Simulation summary

- trigonal Al3N2As (11-20) in P3m1, No. 156, 8.2 Å film: DFT (PBE) (remark: doubtful: it includes the strain energy of another functional's geometry) surface energy 0.4 J/m2
- orthorhombic ZrNb2CN2 (010) in Immm, No. 71, 4.5 Å film: DFT (PBEsol) surface energy 1.5 J/m2
- L12 Pd3Sn (111), 9.2 Å film: r2SCAN meta-GGA surface energy 1.3 J/m2
- monoclinic LaTaO4 in P21/c, (001) surface, 11.5 Å film: DFT (PBE) (remark: doubtful: it includes the strain energy of another functional's geometry) surface energy 0.8 J/m2
- φ-AgIn2 in I4/mcm, (101) surface, 10.8 Å film: DFT (PBEsol) surface energy 0.7 J/m2
- rhombohedral Hg2PBr (11-20) in R3m, No. 160, 8.7 Å film: DFT (PBE) surface energy 0.0 J/m2
- orthorhombic NiAl2 (001) in Immm, No. 71, 12.0 Å film: DFT (PBEsol) (remark: doubtful: it includes the strain energy of another functional's geometry) surface energy 1.8 J/m2
- lautite (CuAsS) in Pnma, No. 62, (010)-oriented surface, 7.5 Å film: DFT (PBEsol) surface energy 0.5 J/m2
- B33 ZrNi (001), 12.2 Å film: SCAN (remark: doubtful: it includes the strain energy of another functional's geometry) surface energy 2.1 J/m2
- trigonal HfOTe (11-20) in P3m1, No. 156, 3.5 Å film: DFT (PBEsol) surface energy 0.4 J/m2
- trigonal ordered GaP0.5As0.5 (11-20) in P3m1, No. 156, 5.9 Å film: DFT (PBEsol) surface energy 0.7 J/m2
- tetragonal LaRh2B2C (100) in I4/mmm, No. 139, 5.8 Å film: DFT (PBEsol) surface energy 2.1 J/m2